DFT results

AgCuCl2 (P3m1), -1.2% biaxial strain in the (0001) plane
functional: PBE
remark: without LO-TO splitting
top optical phonon: 244 cm⁻¹